DFT results

formula	symmetry	case	functional	remark	result	experiment
Au3 Cu13	Amm2, no. 38	Ga-for-Au substitution (next to 2 Au and 10 Cu), 1-in-6 replacement	DFT-PBEsol	-	ΔE_sub -0.48 eV	-
Ag1 Cu3 (101)	P4/nmm, no. 129	film thickness 8.0 Å	DFT-r2SCAN	-	DOS within ~0.2 eV of E_F 0.321 states/eV per atom	-
C4 N4 Ta1 Zr7	Pm, no. 6	neutral interstitial O atom, 32-atom host supercell, chemical potentials taken from the elemental phases	TM	doubtful: it includes the strain energy of another functional's geometry	defect formation energy -0.36 eV	-
TaW4Mo3	Pmmm	neutral W vacancy (next to 4 Mo and 4 Ta), 32-atom cell	HSE12s	-	DOS within ~0.4 eV of E_F 0.405 states/eV per atom	-
YAg8	I4/mmm	(110) surface, 18.6 Å film	DFT-PBEsol	-	surface formation energy 1.04 J/m^2	-
ordered Ga0.6Al0.4Sb (100)	C2, no. 5	film thickness 4.8 Å	rev-vdW-DF2	doubtful: the gap is so narrow that the bands may be crossed or inverted	calculated minimum direct band gap 0.195 eV	Ga0.6Al0.4Sb (alloy, F-43m): band gap 1.16 eV (300 K, cast ingot, p-type 8.6e17 to 2.8e18 cm-3, optical)
Cd1 Ge1 O4 Zn1	Cm, no. 8	neutral O vacancy (site 2 of 8), 28-atom host supercell, chemical potentials taken from the elemental phases	SevenNet-l3i5+D3(BJ) (machine-learned potential)	-	defect formation energy 3.18 eV	-
Cs1 H1 O1	Cmc21, no. 36	-	DFT-r2SCAN	-	volume per atom 18.6 Å³ per atom	-